Simulation summary

| Crystal | Space group | System | Functional | Remark | Result |
|---|---|---|---|---|---|
| ZnInGaO4 | R3m | Au on In's site, ordered model, neutral, 1e20 defects/cm³ | r2SCAN + T-matrix and Boltzmann transport | this method missed its lab check; the real, disordered material conducts heat much less well | mean phonon-defect scattering rate from the mass change alone (0.5 THz) 0.0085 ns⁻¹; mean phonon-defect scattering rate from the mass change alone (1 THz) 0.15 ns⁻¹; mean phonon-defect scattering rate from the mass change alone (1.5 THz) 1.0 ns⁻¹; mean phonon-defect scattering rate from the mass change alone (2 THz) 11 ns⁻¹; mean phonon-defect scattering rate from the mass change alone (3 THz) 18 ns⁻¹; mean phonon-defect scattering rate from the mass change alone (4 THz) 32 ns⁻¹ |
| β-SiC | - | C-site Mg (Mg$_{C}$), 1×10²⁰ defects per cm³, +1 charge state, spin 1/2, Mg relaxed to an interstitial-like position next to its vacated site, excluding scattering by free carriers | r2SCAN + T-matrix and Boltzmann transport | this method missed its lab check on dopants that give free carriers; leaves out scattering by the defect's spin or reorientation; rough, as its electronic state depends on the k-points | mean phonon-defect scattering rate from the mass change alone (2 THz) 0.013 ns⁻¹; mean phonon-defect scattering rate from the mass change alone (3 THz) 0.070 ns⁻¹; mean phonon-defect scattering rate from the mass change alone (4 THz) 0.25 ns⁻¹; mean phonon-defect scattering rate from the mass change alone (6 THz) 1.7 ns⁻¹; mean phonon-defect scattering rate from the mass change alone (8 THz) 8.9 ns⁻¹; mean phonon-defect scattering rate from the mass change alone (12 THz) 7.6 ns⁻¹ |